We ran ωB97M-V//ωB97X-D3(BJ) on the gas-phase ion-pair formation e⁻ + AsMe2(iPr) → AsMe2⁻ + iPr⁺ + e⁻ (remark: not checked against measurements) and found that its 0 K thermochemical threshold energy is 9.12 eV.

We ran HSE06-D3(BJ)//r2SCAN+rVV10 on the reaction Sn(HCOO)* + 3 F* → Sn vacancy + SnF3(HCOO)(g) at a top Sn atom (originally bonded to 5 O and 1 F) on fluorinated rutile SnO2(110), with 9.3 F per nm² (1.29 nm² cell) (remark: not checked against measurements; a state may be metastable; sensitive to the slab's thickness) and found that its energy to desorb the etch product is 5.40 eV.

When the gas-phase reaction AlMe2(nPr) → AlHMe2 + propene is calculated with transition-state theory on PBE0-D3(BJ) (remark: not checked against measurements; the saddle lies below the separated products), the log10 k∞ (s⁻¹) at 200 °C is -0.1, the log10 k∞ (s⁻¹) at 300 °C is 2.1 and the log10 k∞ (s⁻¹) at 400 °C is 3.7.

When MeCHO adsorbed on amorphous SiO2 with 4.1 OH per nm² (adsorbed without dissociation, 0.69/nm²) is calculated with RPBE-D3//r2SCAN+rVV10 (remark: the same calculation in r2SCAN+rVV10 missed its lab check; one small patch, and a learned potential made the glass; the surface is metastable, as it has a lower form; at best metastable, as a reacted form is lower in r2SCAN+rVV10), the Ead (negative values indicate attraction to the surface) is -0.93 eV.

We ran RPBE//rev-vdW-DF2 on the reaction Ti(N(CH3)2)2Cl2* → Ti(N(CH3)2)Cl2* + N(CH3)2* on Al-terminated γ-TiAl(110) and found that its ETS − EIS, with the adsorbed reactant as initial state is 0.57 eV and its transition-state energy referenced to the vapour-phase reactant is 0.13 eV.

When an isolated pair of neutral Cu and Sb atoms (lowest electronic state found, head-on collision, by centre-of-mass energy) is calculated with scalar-relativistic ωB97M-V (remark: not checked against measurements), the r_min at 1 eV is 1.862 Å, the r_min at 3 eV is 1.763 Å, the r_min at 10 eV is 1.579 Å, the r_min at 30 eV is 1.360 Å, the r_min at 100 eV is 1.102 Å and the r_min at 300 eV is 0.872 Å.

We ran B3LYP-D4/C-PCM on the second transition state in the aqueous cleavage of the Si-O bond of Si(OH)F2-OSiH3 (a cluster model of SiO2) by HF with HCl (3 further explicit waters, etchant at 1 mol/L, its parts already together, associative path; at this point: Si-O breaks and H transfer) and found that its silicon–oxygen separation along the bond to the leaving group is 2.690 Å and its magnitude of the unstable-mode frequency is 64 cm^-1.

We ran GGA-PBEsol on the band of the Si-H stretch of SiH2 bonded to two Si (the higher in wavenumber of 2 such; one mode per cell) at the reacting site before the step H* + H* → H2(g) (with both atoms from the first of two neighbouring top atoms that aren't dimerised (SiH-H and GeH-H); each site atom also has an outer H) on H-covered Si(001)-2×1 (2.4 nm² cell) (remark: not checked against measurements; rough, from few k-points) and found that its IR band intensity per simulation cell (sum over both field directions parallel to the surface) is 71 km/mol.